DFT results

a free-standing (110) film of 2 cation layers cut from tetragonal (P42/nmc) ZrO2, indexed on a 3.6 × 3.6 × 5.2 Å cell, with 2 H2O taken up on each face per 26 Å² cell; r²SCAN+rVV10 (remark: not checked against measurements); surface stress component parallel to the 5.08 Å lattice vector (positive = tensile): -0.54 N/m; surface stress σ_s perpendicular to the 5.08 Å cell vector (negative if compressive): -0.50 N/m; absolute off-diagonal component of the surface stress tensor, with one axis along the 5.08 Å cell edge: 0.01 N/m